underdense amorphous InGaZnO<sub>4</sub> of density 4.75 g/cm³, Ga atom (neighbours O at 1.81, 1.83 and 1.94 Å; H at 1.58 Å; nearest metal Zn at 3.06 Å; 1.58 Å from the defect) at an O vacancy holding one H (charge -1; as H on metal; the missing O was bonded to 1 In, 1 Ga and 1 Zn; nearest metals Zn at 1.6 Å, Ga at 2.0 Å, In at 2.5 Å, Ga at 3.2 Å and Zn at 3.7 Å) by LAK on r2SCAN geometries (remark: such values missed their lab check; a learned potential made the glass; metals trap two of the electrons, and in HSE06 such forms are almost never as stable as charge +1) -> quadrupole interaction constant C_Q of the ⁷¹Ga nucleus 22.5 MHz, quadrupole asymmetry parameter η 0.55